| Formula | Symmetry | System | Theory | QTAIM atomic charge of N in the ground state [e] | Change in N Bader charge relative to the perfect crystal [e] |
|---|---|---|---|---|---|
| wurtzite gallium(III) nitride | P6$_{3}$mc | substitutional scandium on the gallium site paired with substitutional tin on the gallium site, charge +1, atom: N with 2 Ga at 1.95 to 1.96 Å, 1 Sn at 2.03 Å and 1 Sc at 2.10 Å, 2.0 Å from the defect | DFT-r2SCAN | -1.64 | -0.03 |